Calculations on ordered PbSe₀.₈Te₀.₂ in R3m with r2SCAN+SOC yield a formation energy per atom of -0.43 eV atom⁻¹.